transition-state theory on optB88-vdW//r2SCAN+rVV10 run on SiOCH model surface of methylated a-SiO2 (2.8 Si-CH3/nm², 1.4 OH/nm²), reaction [C4H10O3Si]H* + Ru(EtCp)2 → [C4H10O3Si]Ru(EtCp)* + EtCpH (Ru(EtCp)2 = bis(ethylcyclopentadienyl)ruthenium) at a full inhibitor layer of butyltrihydroxysilane (bound by Si(nBu)(OH)3 → SiC4H11O3* + H*; 2.8 per nm²), 1.45 nm² periodic slab, gas held at 10 Pa (remark: not checked against measurements; one patch of a glass that a learned potential made; the slab may have a lower form; with estimated vibrations) finished: Arrhenius activation energy of the reaction from the adsorbed state (250 °C) = 2.22 eV, log10 of the rate constant of the reaction from the adsorbed state in s⁻¹ (250 °C) = -8.2, log10 of the reverse rate constant in s⁻¹ (250 °C) = 5.0, Arrhenius activation energy of desorption of the gaseous product (250 °C) = 1.53 eV, log10 of the rate constant of desorption of the gaseous product in s⁻¹ (250 °C) = 4.5, log10 of the reaction probability per collision (250 °C) = -17.7